Computed values

Calculations on a Zn atom (bonded to 4 O; 2.45 Å from the defect) at interstitial H (charge +1; as a hydroxyl; nearest metals Zn at 2.4 Å, In at 2.6 Å, Ga at 2.7 Å, In at 3.1 Å and In at 3.1 Å) in amorphous multicomponent oxide with In, Ga and Zn cations in a mole ratio of 3:1:1 with r2SCAN meta-GGA (remark: such values missed their lab check; a learned potential made the glass) yield a quadrupole coupling C_Q of ⁶⁷Zn of -27.4 MHz and a field-gradient asymmetry η of 0.74.